Formula	Space group	Case	Method	Result
La2Rh5B4 (010) surface	Fmmm, no. 69	outermost layer 2 B, subsurface 4 Rh	DFT (r2SCAN)	electron work function 5.26 eV
C9H6N3O7Tb	P-1, no. 2	-	r2SCAN+rVV10	formation enthalpy -0.85 eV/atom
NiFe(PO4)2 (10-11) surface	R3, no. 146	outermost layer O, subsurface O, PO (out of PO2) and O and, on the other side, outermost layer O (out of PO2), subsurface Ni, O and PO	DFT (r2SCAN)	mean E_surf 1.09 J/m²; mean direction-averaged surface stress (tensile positive) 0.8 N/m
cubic BaTiO3	Pm-3m	(211) surface, ending in half a plane of O over BaTiO	DFT (r2SCAN)	outward displacement of the outermost O atoms relative to the slab centre 0.35 angstrom